DFT results

LiBaBS3 [P21/c]
functional: HSE06
calculated smallest valence-to-conduction band separation at the same k-point: 3.09 eV
calculated electronic band gap E_g with SOC included: 3.09 eV

monoclinic AcAs2O6Cl [C2/c, No. 15]
functional: r2SCAN
6d orbital population per Ac atom (occupied states): 1.1
band center ε_6d − E_VBM of occupied Ac states: -2.35 eV
5f orbital population per Ac atom (occupied states): 0.4
band center ε_5f − E_VBM of occupied Ac states: -1.60 eV
4s orbital population per As atom (occupied states): 0.5
band center ε_4s − E_VBM of occupied As states: -8.68 eV

monoclinic Tl2LaCeS4 [P2/m, No. 10]
functional: r2SCAN+rVV10
absolute value of the spin moment μ_S at the Ce site (SOC included): 0.98 μB
total spin magnetic moment with spin-orbit coupling: 0.99 μB per formula unit

tetragonal CaPt2O4 [P4_2/mmc, No. 131]
functional: HSE06
size of the largest magnetic moment inside any platinum atomic sphere: 0.14 μB
size of the largest magnetic moment inside any oxygen atomic sphere: 0.11 μB

trigonal KCrW2O8 [P-3m1, No. 164]
functional: r2SCAN+U
average volume of potassium atoms by Bader partitioning: 19.0 Å^3
average volume of chromium atoms by Bader partitioning: 7.5 Å^3
average volume of tungsten atoms by Bader partitioning: 11.8 Å^3
average volume of oxygen atoms by Bader partitioning: 17.5 Å^3

tetragonal GdFe2B2 [I4/mmm, No. 139]
functional: r2SCAN
average volume of gadolinium atoms by Bader partitioning: 15.9 Å^3
average volume of iron atoms by Bader partitioning: 10.9 Å^3
average volume of boron atoms by Bader partitioning: 11.9 Å^3

cubic VMo2Cr [F-43m, No. 216]
functional: r2SCAN
absorption cross section per particle volume (C_abs/V) for a small sphere immersed in water, 400 to 700 nm: 8.0 μm²/μm³
absorption cross section per particle volume (C_abs/V) for a small sphere immersed in water, 700 to 1350 nm: 3.6 μm²/μm³

tetragonal Li2ZnSiTe4 [I-4, No. 82]
functional: r2SCAN+rVV10
VB1–VB2 splitting: 0.12 eV